Q: What does DD-r²SCAN give for Pd on Zr's site in monoclinic ZrO2 (space group P21/c) (net spin 1 μB at charge -1 and 0 μB at charge -2, in a metastable form at charge -1) (remark: the carrier changes its orbital on the way; from an extrapolated curve; such barriers missed their lab check, and real ones can be far lower)?
A: The classical barrier for electron capture at charge state -1 (configuration-coordinate diagram) is 0.85 eV.

Task: estimate the HISS result for N_O–Va_Ga in monoclinic gallia (4 O around the Ga site (mean 1.84 Å) and 3 Ga around the O site (mean 1.87 Å), M = 2 μ_B for charge 0, 1 μ_B for charge -1) (remark: one charge is never the lowest (negative U); such barriers missed their lab check, and real ones can be far lower).
Answer: classical barrier for electron capture at charge state 0 (configuration-coordinate diagram) 0.00 eV and Marcus barrier for electron capture in charge state 0 0.00 eV

Q: What does DD-r²SCAN give for Sb on Y's site in cubic Y2O3 (space group Ia-3) (on the Y site with 6 O neighbours at a mean 2.28 Å, net spin 0 μB at charge -2 and 1 μB at charge -3) (remark: a lower electronic state was found; it has rearranged away from the named sites; one charge is never the lowest (negative U); one vibration describes it poorly; such barriers missed their lab check, and real ones can be far lower)?
A: The classical barrier for electron capture at charge state -2 (configuration-coordinate diagram) is 0.29 eV.

Task: estimate the DD-r²SCAN result for Ta_Hf–Hᵢ in monoclinic hafnium dioxide (spin-polarized, total moment 0 μB at charge state 0 and 1 μB at charge state -1) (remark: from an extrapolated curve; such barriers missed their lab check, and real ones can be far lower).
Answer: classical barrier for electron capture at charge state 0 (configuration-coordinate diagram) 0.02 eV

Q: What does HISS give for the Mg_Si defect in beta-carborundum (spin-polarized, total moment 2 μB at charge state 0 and 1 μB at charge state -1) (remark: from an extrapolated curve; such barriers missed their lab check, and real ones can be far lower)?
A: The classical barrier for electron capture at charge state 0 (configuration-coordinate diagram) is 0.87 eV and the classical barrier to hole trapping by the defect in charge state -1, from configuration-coordinate curves is 0.28 eV.

Task: estimate the r2SCAN meta-GGA result for the Va_Ti defect in antiferrodistortive strontium titanium oxide (M_tot = 0 μ_B at q = -2, M_tot = 1 μ_B at q = -3, metastable state at q = -2) (remark: one charge is never the lowest (negative U); one vibration describes it poorly; depends on the cell's size; may include a distortion of the host itself; from an extrapolated curve; such barriers missed their lab check, and real ones can be far lower).
Answer: classical barrier for electron capture at charge state -2 (configuration-coordinate diagram) 0.32 eV, Marcus barrier for electron capture in charge state -2 0.18 eV, classical barrier to hole trapping by the defect in charge state -3, from configuration-coordinate curves 0.58 eV and nonradiative hole capture barrier in the Marcus approximation, charge state -3 before capture 0.56 eV

Task: estimate the HSE06 hybrid DFT result for Va_N–Hᵢ in beta-trisilicon tetranitride (space group P6₃/m) (on N bonded to 3 Si at 1.74 Å on average, magnetization 1 μB per cell at charge -1 and 0 μB per cell at charge -2, not the lowest-energy form at charge -1) (remark: one charge is never the lowest (negative U); from an extrapolated curve; such barriers missed their lab check, and real ones can be far lower).
Answer: classical barrier to hole trapping by the defect in charge state -2, from configuration-coordinate curves 2.04 eV

Task: estimate the HISS result for the Au_Al defect in alpha-aluminium oxide (space group R-3c) (spin-polarized, total moment 0 μB at charge state +2 and 1 μB at charge state +1) (remark: such barriers missed their lab check, and real ones can be far lower).
Answer: classical barrier to hole trapping by the defect in charge state +1, from configuration-coordinate curves 0.15 eV and nonradiative hole capture barrier in the Marcus approximation, charge state +1 before capture 0.10 eV

Task: estimate the HISS result for the C_O defect in hexagonal lanthanum(III) oxide (space group P-3m1) (M_tot = 0 μ_B at q = +4, M_tot = 1 μ_B at q = +3, metastable state at q = +4) (remark: one charge is never the lowest (negative U); from an extrapolated curve; such barriers missed their lab check, and real ones can be far lower).
Answer: classical barrier for electron capture at charge state +4 (configuration-coordinate diagram) 0.41 eV

Q: What does r2SCAN meta-GGA give for the Ir_In defect in bixbyite indium sesquioxide (space group Ia-3) (In site with 6 O ligands, mean bond length 2.18 Å, net spin moment 1 μB when the charge is +1 and 0 μB when it is 0) (remark: the carrier changes its orbital on the way; the host also self-traps holes; from an extrapolated curve; such barriers missed their lab check, and real ones can be far lower)?
A: The classical barrier to hole trapping by the defect in charge state 0, from configuration-coordinate curves is 0.36 eV.

Task: estimate the DD-r²SCAN result for the Rh_Mg defect in B1 magnesia (spin-polarized, total moment 1 μB at charge state 0 and 2 μB at charge state -1) (remark: the carrier changes its orbital on the way; from an extrapolated curve; such barriers missed their lab check, and real ones can be far lower).
Answer: classical barrier to hole trapping by the defect in charge state -1, from configuration-coordinate curves 2.13 eV

Q: What does DD-r²SCAN give for Si on B's site in BN (space group F-43m) (net spin 0 μB at charge +1 and 1 μB at charge 0) (remark: one charge is never the lowest (negative U); from an extrapolated curve; such barriers missed their lab check, and real ones can be far lower)?
A: The classical barrier for electron capture at charge state +1 (configuration-coordinate diagram) is 0.04 eV and the Marcus barrier for electron capture in charge state +1 is 0.07 eV.